Calculated properties

Calculations on SnSiN$_2$O (Cc, No. 9) with PBEsol yield a density of 4.254 g/cm³, a mean distance to the nearest neighbour of 1.739 Å, a lattice constant a of 9.610 Å, a lattice constant b of 5.949 Å, a lattice constant c of 5.215 Å and a β of the conventional cell of 92.12 °.
With PBEsol, we obtain for MnFePt$_2$ (P4/mmm, No. 123) (remark: not the ground state) a density of 15.26 g/cm³, a mean distance to the nearest neighbour of 2.662 Å, a lattice constant a of 3.850 Å, a lattice constant c of 3.677 Å and a mean distance from the Pt site to its 12 nearest neighbours of 2.682 Å.